First-principles data

Within r2SCAN, intermetallic Ni2Zn3In [P6/mmm, #191] is found to have a R(450 nm) of 42 %, a R(550 nm) of 52 %, a R(633 nm) of 44 % and a R(650 nm) of 42 %.
Within r2SCAN, TiVCP [P-6m2] is found to have a perceptual lightness L* of 77, an a* value of 3, a b* of 7 and a colour coordinate C* (CIELAB) of 8.